DFT results

Crystal & Space group & System & Functional & Result \\
\hline
InSbS4 & P2/m & holes & HSE06 with spin–orbit coupling & maximum power factor per unit relaxation time (PF/τ) at 300 K 8.2 ×10¹⁰ W/(m K² s); maximum power factor per unit relaxation time (PF/τ) at 600 K 21 ×10¹⁰ W/(m K² s); maximum power factor per unit relaxation time (PF/τ) at 900 K 41 ×10¹⁰ W/(m K² s) \\
Ce$_2$N$_2$Se & P-3m1 & - & r2SCAN & pressure coefficient of the highest-frequency mode 1.2 cm-1/GPa; Grüneisen parameter γ$_i$ of the highest-wavenumber mode 0.28; lowest mode Grüneisen parameter γ$_i$, excluding modes below 50 cm-1 0.28; bulk modulus B 113 GPa \\